{"compound": "RbAu", "space_group": "Pm-3m", "system": "(110) surface plane, 11.9 Å slab", "method": "PBE", "mean distance to the nearest neighbour [Å]": 3.570, "distance between the film's outermost nuclei [Å]": 8.863, "shortest distance between two atoms [Å]": 3.569}
{"compound": "CrTaC2", "space_group": "R-3m", "system": "(10-10) surface plane, 5.3 Å slab", "method": "PBEsol", "mean distance to the nearest neighbour [Å]": 1.925, "distance between the film's outermost nuclei [Å]": 4.312, "shortest distance between two atoms [Å]": 1.821}
{"compound": "MoSeTe", "space_group": "R3m", "system": "atomically thin sheet, thickness of 4 layers", "method": "PBE+D3(BJ)", "mean distance to the nearest neighbour [Å]": 2.598, "height between the outermost atoms [Å]": 23.27, "mean spacing of the layers [Å]": 6.594}
{"compound": "ordered Mg0.25Zn0.75O", "space_group": "P3m1", "system": "(11-20) surface plane, 4.9 Å slab", "method": "PBE", "mean distance to the nearest neighbour [Å]": 1.922, "distance between the film's outermost nuclei [Å]": 3.325, "shortest distance between two atoms [Å]": 1.876}
{"compound": "C54 TiGe2", "system": "(001) surface plane, 6.6 Å slab", "method": "PBE", "mean distance to the nearest neighbour [Å]": 2.652, "distance between the film's outermost nuclei [Å]": 4.594, "shortest distance between two atoms [Å]": 2.583}
{"compound": "NbSi3C4", "space_group": "P3m1", "system": "(11-20) surface plane, 7.8 Å slab", "method": "PBEsol", "mean distance to the nearest neighbour [Å]": 1.863, "distance between the film's outermost nuclei [Å]": 6.615, "shortest distance between two atoms [Å]": 1.768}
{"compound": "ordered W0.5Mo0.5Te2", "space_group": "Pmmn", "system": "atomically thin sheet, 1L", "method": "rev-vdW-DF2", "mean distance to the nearest neighbour [Å]": 2.737, "height between the outermost atoms [Å]": 3.639, "lattice constant a [Å]": 3.546, "lattice constant b [Å]": 6.143}
{"compound": "tetragonal WSi2", "space_group": "I4/mmm", "system": "(100) surface plane, 4.8 Å slab", "method": "PBE", "mean distance to the nearest neighbour [Å]": 2.559, "distance between the film's outermost nuclei [Å]": 3.173, "shortest distance between two atoms [Å]": 2.546}
{"compound": "Zn2AsBr", "space_group": "R3m", "system": "(11-20) surface plane, 8.1 Å slab", "method": "LDA", "mean distance to the nearest neighbour [Å]": 2.364, "distance between the film's outermost nuclei [Å]": 7.023, "shortest distance between two atoms [Å]": 2.298}
{"compound": "Ge3H", "system": "atomically thin sheet, fluorine replacing the outermost hydrogen", "method": "PBEsol", "mean distance to the nearest neighbour [Å]": 2.102, "height between the outermost atoms [Å]": 10.76, "distance from a replaced site to the nearest atom of the rest of the film [Å]": 1.759}
{"compound": "GaB3N3As", "space_group": "Cm", "system": "atomically thin sheet, 1L", "method": "PBE+D3(BJ)", "mean distance to the nearest neighbour [Å]": 1.568, "height between the outermost atoms [Å]": 3.703, "lattice constant a [Å]": 2.845, "lattice constant b [Å]": 5.088}
{"compound": "VCoSi", "space_group": "Pnma", "system": "(100) surface, 8.9 Å film", "method": "PBEsol", "mean distance to the nearest neighbour [Å]": 2.307, "distance between the film's outermost nuclei [Å]": 8.623, "shortest distance between two atoms [Å]": 2.213}
{"compound": "L11 PtAg", "space_group": "R-3m", "system": "(10-10) surface, 6.5 Å film", "method": "PBE", "mean distance to the nearest neighbour [Å]": 2.743, "distance between the film's outermost nuclei [Å]": 5.172, "shortest distance between two atoms [Å]": 2.670}
{"compound": "Fe3NiB2", "space_group": "Fmm2", "system": "(110) surface plane, 3.6 Å slab", "method": "PBEsol", "mean distance to the nearest neighbour [Å]": 1.972, "distance between the film's outermost nuclei [Å]": 2.464, "shortest distance between two atoms [Å]": 1.828}
{"compound": "MoSSe", "space_group": "Cm", "system": "atomically thin sheet, 1L", "method": "r²SCAN+D3(BJ)", "mean distance to the nearest neighbour [Å]": 2.441, "height between the outermost atoms [Å]": 3.352, "lattice constant a [Å]": 3.237, "lattice constant b [Å]": 5.601}
{"compound": "CoTi", "system": "(110)-oriented film, thickness ~12 Å, Al replacing the outermost Ti atoms", "method": "PBEsol", "mean distance to the nearest neighbour [Å]": 2.425, "height between the outermost atoms [Å]": 10.31, "distance from a replaced site to the nearest atom of the rest of the film [Å]": 2.551}
{"compound": "sphalerite-type CdSe", "system": "(110) surface plane, 11.0 Å slab", "method": "PBE", "mean distance to the nearest neighbour [Å]": 2.635, "distance between the film's outermost nuclei [Å]": 9.101, "shortest distance between two atoms [Å]": 2.606}
{"compound": "FeNiB2", "space_group": "Pmn2_1", "system": "(010) surface plane, 5.1 Å slab", "method": "LDA", "remark": "doubtful", "mean distance to the nearest neighbour [Å]": 1.904, "distance between the film's outermost nuclei [Å]": 3.911, "shortest distance between two atoms [Å]": 1.801}
{"compound": "Co", "system": "(110)-oriented film, thickness ~9 Å, Ni replacing the outermost Co atoms", "method": "PBEsol", "mean distance to the nearest neighbour [Å]": 2.386, "height between the outermost atoms [Å]": 7.184, "distance from a replaced site to the nearest atom of the rest of the film [Å]": 2.361}
{"compound": "ordered AlP0.6Sb0.4", "space_group": "I-4m2", "system": "(100) surface plane, 6.1 Å slab", "method": "PBEsol", "mean distance to the nearest neighbour [Å]": 2.422, "distance between the film's outermost nuclei [Å]": 4.910, "shortest distance between two atoms [Å]": 2.354}
{"compound": "ordered In0.75Ga0.25Te", "space_group": "I-42m", "system": "(100) surface plane, 16.4 Å slab", "method": "LDA", "mean distance to the nearest neighbour [Å]": 2.832, "distance between the film's outermost nuclei [Å]": 15.13, "shortest distance between two atoms [Å]": 2.605}
{"compound": "cubic SrF2", "space_group": "Fm-3m", "system": "(110) surface plane, 8.2 Å slab", "method": "PBEsol", "mean distance to the nearest neighbour [Å]": 2.414, "distance between the film's outermost nuclei [Å]": 6.074, "shortest distance between two atoms [Å]": 2.381}
{"compound": "PdAsSe", "system": "(110) film, about 9 Å thick, with Te for the outermost Se", "method": "PBEsol", "mean distance to the nearest neighbour [Å]": 2.466, "height between the outermost atoms [Å]": 8.797, "distance from a replaced site to the nearest atom of the rest of the film [Å]": 2.645}
{"compound": "Au2CuSn3", "space_group": "P-3m1", "system": "(10-10) surface plane, 7.4 Å slab", "method": "PBEsol", "mean distance to the nearest neighbour [Å]": 2.659, "distance between the film's outermost nuclei [Å]": 5.937, "shortest distance between two atoms [Å]": 2.586}